DFT results

| Crystal | Space group | System | Method | Remark | Result | experimental value |
|---|---|---|---|---|---|---|
| HfZrCSe | R3m, rhombohedral | +2.4% biaxial strain in (0001), no Poisson relaxation | DFT-PBEsol | doubtful | Fermi-surface average of v$_F$ 5.102 10⁵ m/s | - |
| Cd$_2$PtZn | P4/mmm, tetragonal | -3.6% equibiaxial strain in (001) | DFT-PBE | doubtful | Fermi-surface average of v$_F$ 9.553 10⁵ m/s | - |
| MgLiBi | F$\bar{4}$3m, cubic | - | DFT-PBE | doubtful | Fermi-surface average of v$_F$ 6.590 10⁵ m/s | - |
| ordered W$_{0.5}$Mo$_{0.5}$N | Pmm2, orthorhombic | - | DFT (LDA) | - | Fermi-surface average of v$_F$ 5.255 10⁵ m/s | - |
| NiMgZn2 | P4/mmm | on the lattice of NiHgZn2 | revTPSS | doubtful | Fermi-surface average of v$_F$ 5.589 10⁵ m/s | - |
| bismuth antimonide | Pm$\bar{3}$m, cubic | - | DFT-PBEsol | - | Fermi-surface average of v$_F$ 13.14 10⁵ m/s | - |
| manganese(II) telluride | P6$_3$/mmc, hexagonal | - | DFT-PBE | - | Fermi-surface average of v$_F$ 3.297 10⁵ m/s; largest local magnetic moment (spin contribution) 3.801 Bohr magnetons | ordered moment = 5 μB (NiAs type, for Mn) |
| ordered Hf$_{0.5}$Ti$_{0.5}$N | P$\bar{6}$m2, hexagonal | - | rSCAN | doubtful | Fermi-surface average of v$_F$ 4.237 10⁵ m/s | - |
| fcc indium | - | - | DFT-PBEsol | doubtful | Fermi-surface average of v$_F$ 14.32 10⁵ m/s | - |
| Nb$_2$CN | P3m1, trigonal | - | DFT-PBE | doubtful | Fermi-surface average of v$_F$ 3.346 10⁵ m/s | - |
| TiNbN$_2$ | P4/mmm, tetragonal | - | DFT (LDA) | doubtful | Fermi-surface average of v$_F$ 7.804 10⁵ m/s | - |
| Li$_2$Zn | P6/mmm, hexagonal | - | WC | doubtful | Fermi-surface average of v$_F$ 6.945 10⁵ m/s | - |